DFT results

Within DFT (r2SCAN), CrNi6Ir (I4/mmm, #139) is found to have an average Bader charge of Cr of 0.98 e, an average Bader charge of Ni of -0.02 e and an average Bader charge of Ir of -0.85 e.

Mg3Pd2Ag3 (P-62m, #189) was studied in DFT (r2SCAN), where its ε″ (interband, 3 eV) equals 6.7 and its ε″ (interband, 5 eV) equals 3.2.

Within hybrid DFT (HSE06), SrB2S3O13 (Pnma) is found to have a theoretical minimum direct energy gap of 8.60 eV and a bandgap calculated with spin–orbit coupling (SOC) of 8.58 eV.

Within DFT (r2SCAN), Ni5CoSe8 (F-43m, #216) is found to have a Ni-3d N(E_F) per eV per Ni atom of 0.39, a Co-3d N(E_F) per eV per Co atom of 0.63 and a Se-4p N(E_F) per eV per Se atom of 0.36.

Ca2YIn2 (Pnma, #62) was studied in DFT (r2SCAN), where its V/N equals 29.1 Å³ per atom.

Within r2SCAN+rVV10, Rb2AlBr5 (I4mm, #107) is found to have a m_e* in the ab plane of 0.45 m_e and an electron effective mass along the c axis of 0.63 m_e.

Ca2Ag4GaAl3 (P-4m2, #115) was studied in DFT (r2SCAN), where its ε″ (interband, 0.5 eV) equals 88, its ε″ (interband, 0.75 eV) equals 45, its ε″ (interband, 1 eV) equals 24, its ε″ (interband, 1.25 eV) equals 19, its ε″ (interband, 1.5 eV) equals 16 and its ε″ (interband, 2 eV) equals 11.

Within DFT (r2SCAN), Ca8Rh2Zn (Cm) is found to have a V/N of 30.3 Å³ per atom.

Within DFT (r2SCAN), Rb3Na2PuF9 (P-3m1, #164) is found to have a density-of-states mass of conduction electrons of 20 m_e, an effective density of states in the conduction band at 300 K of 2.2e+21 per cm³, an energy offset of the next same-spin conduction band of 0.59 eV, an exchange splitting between the conduction band minima of the two spin channels of 0.96 eV, a m*_DOS,h of 24 m_e and an effective DOS N_v (T = 300 K) of 3e+21 per cm³.

Within r2SCAN+rVV10, La4BiTe3 (R-3m, #166) is found to have a V/N of 34.4 Å³ per atom.

Within r2SCAN+rVV10, C30H24CuN6O10S2 (P-1, #2) is found to have a magnetic polarization J of 0.016 T.

Within DFT (r2SCAN), NiRhCu6 (P4/mmm, #123) is found to have an average QTAIM atomic volume of Ni of 11.5 Å3, an average QTAIM atomic volume of Rh of 15.4 Å3 and an average QTAIM atomic volume of Cu of 11.0 Å3.

Sr4NF5 (Immm, #71) was studied in DFT (r2SCAN), where its CBM effective mass equals 0.49 m_e.

Within DFT (r2SCAN), K2CuAl3F12 (R-3m, #166) is found to have a V/N of 13.2 Å³ per atom.

Within DFT (r2SCAN), Cr2Mn21C6 (P1, #1) is found to have a density of electronic states at ε_F of 0.45 per eV per atom.

Within r2SCAN+rVV10, CsAgPb2Br6 (R3, #146) is found to have an average QTAIM atomic volume of Cs of 40.8 Å3, an average QTAIM atomic volume of Ag of 21.7 Å3, an average QTAIM atomic volume of Pb of 25.7 Å3 and an average QTAIM atomic volume of Br of 39.9 Å3.

Within r2SCAN+U, TaV2MoO6 (R3, #146) is found to have a net spin moment of 0.00 μ_B/atom.

Within DFT (r2SCAN), V12Co (R-3m, #166) is found to have a worst-axis ρ_0λ of 19.6 ×10⁻¹⁶ Ω m² and a spin polarisation of the current of -3 %.

C6H5BF2O2 (P21/c, #14) was studied in r2SCAN+rVV10, where its electron effective mass m_e* along the b direction equals 1.6 m_e, its conduction-band effective mass at 2° from the a axis equals 5.4 m_e and its m_e* at 2° from the ab-plane normal equals 40 m_e.

BaYF5 (C2/c, #15) was studied in DFT (r2SCAN), where its CBM effective mass equals 3.00 m_e.

Within r2SCAN+rVV10, CaMg2I6 (C2/m, #12) is found to have a V/N of 36.4 Å³ per atom.

Within DFT (r2SCAN), Mo2FeCo3 (P63/mmc, #194) is found to have an electron occupation of the 4d subshell per molybdenum atom of 5.4, a Mo 4d-band center vs. E_F (occupied states) of -2.46 eV, an electron occupation of the 3d subshell per iron atom of 6.7, a Fe 3d-band center vs. E_F (occupied states) of -2.99 eV, an electron occupation of the 3d subshell per cobalt atom of 7.7 and a Co 3d-band center vs. E_F (occupied states) of -2.78 eV.

Sr2Pd6ZnAs (C2/m, #12) was studied in DFT (r2SCAN), where its electron occupation of the 4d subshell per palladium atom equals 9.5, its Pd 4d-band center vs. E_F (occupied states) equals -2.72 eV, its electron occupation of the 3d subshell per zinc atom equals 10, its Zn 3d-band center vs. E_F (occupied states) equals -7.08 eV, its electron occupation of the 4s subshell per arsenic atom equals 1.6 and its As 4s-band center vs. E_F (occupied states) equals -11.99 eV.

Within r2SCAN+rVV10, Ag4IBr3 (I-42m) is found to have an average QTAIM atomic volume of Ag of 25.0 Å3, an average QTAIM atomic volume of I of 43.1 Å3 and an average QTAIM atomic volume of Br of 34.5 Å3.